Simulation summary

r²SCAN run on Sr2Ir3CuGe4 (P-4m2) finished: nearest neighbours (Ir–Ge) = 2.50 Å, nearest neighbours (Cu–Ge) = 2.51 Å, nearest neighbours (Sr–Ir) = 3.31 Å
r²SCAN run on Rb2InNp3O12 (C2/m) finished: nearest neighbours (Np–O) = 1.92 Å, nearest neighbours (In–O) = 2.13 Å, nearest neighbours (Rb–O) = 3.21 Å
r²SCAN run on Ca2AuAl7 (P-4m2) finished: nearest neighbours (Al–Al) = 2.56 Å, nearest neighbours (Au–Al) = 2.61 Å, nearest neighbours (Ca–Al) = 3.25 Å
r²SCAN run on Sr4CaMg5 (P4/mmm) finished: nearest neighbours (Ca–Mg) = 3.45 Å, nearest neighbours (Sr–Mg) = 3.62 Å